DFT results

* (101) surface of α-cristobalite SiO$_2$ with a single-silanol density of 4.9 nm⁻², O atom (in C2H6GaO; bonded to H and Ga; accepting an H bond from O) of the adsorbed product of the step O-GaEt2* + H2O → O-GaEt(OH)* + C2H6 (earlier: GaEt3 binds at O-H and loses Et as C2H6), coverage 0.61 per nm²: HSE06 ΔSCF on r2SCAN+rVV10 geometries (remark: its lab check passed, but had no case like this; the product may have lower forms) O 1s binding energy (referenced to the vacuum level of the adsorbate-free surface, calibrated to one measured line) 537.61 eV, O 1s core-level shift with respect to the substrate line -0.34 eV
* TiN(111)–orthorhombic Hf$_{0.5}$Zr$_{0.5}$O$_2$–TiN(111) sandwich structure with its oxygen content raised by 5.6 atoms/nm², O atom (bonded to 3 Ti at 2.09 to 2.40 Å and 2 Zr at 2.21 to 2.28 Å; 1.4 Å outside the electrode's outer plane that the polarization points away from) in a stack: r2SCAN ΔSCF (remark: atoms' shifts narrowly missed their lab check; one small model of the interface; the oxide has a head-to-head domain wall; the oxide's binding energies are probably too high) Fermi-level-referenced O 1s binding energy (calibrated with one measured line) 531.32 eV
* a-Al$_2$O$_3$ with OH coverage of 7.2 nm⁻², surface O atom (bonded to 3 Al; accepting an H bond from O; 2.9 Å below the adsorbate-free surface's top heavy atom) beside reacted CF3COOH (split into C2F3O2 (on Al) and H (on O)), coverage 0.90 per nm²: PBEsol ΔSCF on r2SCAN+rVV10 geometries (remark: its lab check passed, but had no case like this; one small patch, and a learned potential made the glass; the surface is metastable, as it has a lower form; other products may be lower) O 1s binding energy (referenced to the vacuum level of the adsorbate-free surface, calibrated to one measured line) 536.33 eV, O 1s core-level shift with respect to the substrate line 0.29 eV
* hydroxylated monoclinic HfO2(-111), with 2.3 terminal OH and 2.3 bridging OH per nm², O atom (bonded to O and 2 Hf of the surface) of adsorbed atomic O, coverage 0.76 per nm²: HSE06 ΔSCF on r2SCAN+rVV10 geometries (remark: its lab check passed, but had no case like this; less sure, as electrons probably drifted into a level that the hole pulls down) O 1s binding energy (referenced to the vacuum level of the adsorbate-free surface, calibrated to one measured line) 537.58 eV, O 1s core-level shift with respect to the substrate line 2.39 eV
* gaseous ozone (O3), O atom (bonded to O; one of 2 alike), isolated molecule: HSE06 ΔSCF on r2SCAN+rVV10 geometries oxygen 1s ionisation energy referred to the vacuum level and calibrated against one measured line 541.75 eV, E$_B$(O 1s) − E$_B$(O 1s of O bonded to 2 H in gas-phase H$_2$O) 1.85 eV
* Ru(0001) surface with a 1/4 ML p(2×2) oxygen adlayer in hcp hollow sites, surface O atom (bonded to 3 Ru, and to Al of the adsorbate; 0.1 Å above the adsorbate-free surface's top heavy atom) beside intact adsorbed Al(NMe2)3, coverage 0.99 per nm²: RPBE ΔSCF on r2SCAN+rVV10 geometries (remark: its lab check passed, but had no case like this) O 1s XPS peak position on a Fermi-referenced binding-energy scale calibrated with one measured line 530.86 eV
* Si$_{0.5}$Ge$_{0.5}$(100)-2×1 with 1 ML of H (one on every dimer atom), O atom (in C2H5O; bonded to C, and to Si of the surface) of reacted MeCHO (turned into C2H5O (with H from the slab, on Si)), coverage 0.82 per nm²: PBEsol ΔSCF on r2SCAN+rVV10 geometries (remark: one random arrangement of the alloy; other products may be lower) O 1s binding energy (referenced to the vacuum level of the adsorbate-free surface, calibrated to one measured line) 536.28 eV
* 0.5 ML O(3-fold hollow)/Mo(110)-(2×1), surface O atom (bonded to 2 Mo, and to B of the adsorbate; 0.6 Å above the adsorbate-free surface's top heavy atom) beside reacted BCl3 (split into BCl2 (on Mo and O) and Cl (on Mo)), coverage 0.89 per nm²: r2SCAN ΔSCF on r2SCAN+rVV10 geometries (remark: its lab check passed, but had no case like this; other products may be lower) O 1s XPS peak position on a Fermi-referenced binding-energy scale calibrated with one measured line 531.63 eV
* bare GaN(10-10), O atom (in ClMoO2; bonded to Mo, and to Ga of the surface) of the adsorbed product of the step MoO2Cl2 → MoO2Cl* + Cl*, coverage 1.01 per nm²: PBEsol ΔSCF on r2SCAN+rVV10 geometries (remark: its lab check passed, but had no case like this; the product may have lower forms; less sure, as electrons probably drifted into a level that the hole pulls down) O 1s binding energy (referenced to the vacuum level of the adsorbate-free surface, calibrated to one measured line) 535.78 eV
* bare a-InGaZnO$_4$, surface O atom (bonded to Ga and In, and to In of the adsorbate; 0.2 Å below the adsorbate-free surface's top heavy atom) beside intact adsorbed InCl3, coverage 0.86 per nm²: HSE06 ΔSCF on r2SCAN+rVV10 geometries (remark: its lab check passed, but had no case like this; one small patch, and a learned potential made the glass) O 1s binding energy (referenced to the vacuum level of the adsorbate-free surface, calibrated to one measured line) 536.25 eV, O 1s core-level shift with respect to the substrate line 0.21 eV
* hydroxylated monoclinic ZrO$_2$(-111) surface (4.5 bridging OH/nm²), surface O atom (bonded to H and Zr, and to Hf of the adsorbate; 0.9 Å above the adsorbate-free surface's top heavy atom) beside intact adsorbed HfCl4, coverage 0.75 per nm²: r2SCAN ΔSCF on r2SCAN+rVV10 geometries (remark: its lab check passed, but had no case like this; a bond of the surface opens) O 1s binding energy (referenced to the vacuum level of the adsorbate-free surface, calibrated to one measured line) 536.56 eV, O 1s core-level shift with respect to the substrate line 1.90 eV, O 1s XPS shift due to initial-state effects, measured from the substrate's own peak 0.76 eV, O 1s final-state shift vs. the substrate line 1.14 eV
* pristine Cu(111), O atom (bonded to Ru) of intact adsorbed RuO4, coverage 1.14 per nm²: r2SCAN ΔSCF on r2SCAN+rVV10 geometries (remark: its lab check passed, but had no case like this; a charge-transfer final state, so the main line may lie higher) O 1s XPS peak position on a Fermi-referenced binding-energy scale calibrated with one measured line 529.52 eV
* surface-fluorinated bixbyite In$_2$O$_3$(111) (3.4 F_br/nm²): r2SCAN ΔSCF on r2SCAN+rVV10 geometries (remark: its lab check passed, but had no case like this) BE(O 1s) relative to E$_{vac}$ for interior atoms ~4 Å beneath the surface (single-line experimental calibration) 535.39 eV
* bare TiN(100) surface, O atom (in MoO2; bonded to Mo, and to Ti of the surface; one of 2 alike) of the adsorbed product of the step MoO2Cl* → MoO2* + Cl* (earlier: MoO2Cl2 dissociates at its bond to Cl), coverage 0.86 per nm²: RPBE ΔSCF on r2SCAN+rVV10 geometries (remark: its lab check passed, but had no case like this; the product may have lower forms) O 1s XPS peak position on a Fermi-referenced binding-energy scale calibrated with one measured line 529.70 eV
* (2×2)-O_fcc/Ir(111) at θ_O = 0.25, surface O atom (bonded to 3 Ir, and to Mg of the adsorbate; 0.1 Å above the adsorbate-free surface's top heavy atom) beside intact adsorbed MgCp2, coverage 0.98 per nm²: PBEsol ΔSCF on r2SCAN+rVV10 geometries (remark: its lab check passed, but had no case like this; partly dissociated, with a bond stretched by over 18%) O 1s XPS peak position on a Fermi-referenced binding-energy scale calibrated with one measured line 530.65 eV
* fluorinated wurtzite ZnO(0001), with 5.6 bridging F per nm²: HSE06 ΔSCF on r2SCAN+rVV10 geometries (remark: its lab check passed, but had no case like this; the slab has an unscreened polarization field) BE(O 1s) relative to E$_{vac}$ for interior atoms ~5 Å beneath the surface (single-line experimental calibration) 535.85 eV
* dimerized Si(100) (2×1) with a monolayer of H, one on each dimer atom, O atom (in C5H6F3O2; bonded to H and C; donating an H bond to O) of reacted trifluoroacetylacetone (enol) (turned into C5H6F3O2 (with H from the slab, on Si)), coverage 0.85 per nm²: HSE06 ΔSCF on r2SCAN+rVV10 geometries (remark: its lab check passed, but had no case like this; other products may be lower) O 1s binding energy (referenced to the vacuum level of the adsorbate-free surface, calibrated to one measured line) 537.61 eV